When hexagonal LuAuAl (P-6m2, #187) is calculated with DFT-r2SCAN, the ΔEf is -0.8 eV atom⁻¹. We ran DFT-r2SCAN on orthorhombic MnVO4 (Cmmm, #65) and found that its ΔEf is -2.3 eV atom⁻¹. When I (P41212) is calculated with DFT-PBE, the ΔEf is 0.0 eV atom⁻¹. When orthorhombic AlPO4 (Amm2, #38) is calculated with DFT-PBE, the ΔEf is -2.3 eV atom⁻¹. Measurements on AlPO4 (hexagonal, P3121) find a formation enthalpy of -1734 kJ/mol, or -2.995 eV/atom (298.15 K). When AlB2-type ThSi2 is calculated with DFT-r2SCAN, the ΔEf is -0.6 eV atom⁻¹. In the lab, it shows a formation enthalpy of -174.1 kJ/mol (hexagonal, 298 K). We ran r²SCAN+rVV10 on tetragonal CaSmAlO4 (I4mm, #107) and found that its ΔEf is -3.6 eV atom⁻¹. When Sr2NF (R-3m) is calculated with DFT-r2SCAN, the ΔEf is -2.1 eV atom⁻¹. When hexagonal LiBaVO4 (P6_3, #173) is calculated with r²SCAN+rVV10, the ΔEf is -2.9 eV atom⁻¹.